Compound & Space group & Method & Remark & Formation energy [eV/atom] \\
\hline
triclinic Cu$_{4}$P$_{4}$As$_{3}$N$_{5}$ & P1 & HSE06 hybrid DFT & doubtful: it includes the strain energy of another functional's geometry & 0.00 \\
Ca4Ga2N & I41/amd & r2SCAN meta-GGA & - & -0.70 \\
orthorhombic TiSiGe & Fdd2 & DFT (PBEsol) & - & -0.57 \\
La2Ni2Pd4B & I4/mmm & MACE-MPA-0 (machine-learned potential) & - & -0.59 \\